## Ni2YCa (R3m)
r2SCAN+rVV10 results
width of hyperbolic range: 0.00 eV
mean interband ε2 from 800 to 2500 nm: 31

## AgMn2Zr3 (P4/mmm)
r2SCAN meta-GGA results
width of hyperbolic range: 0.00 eV
mean interband ε2 from 800 to 2500 nm: 30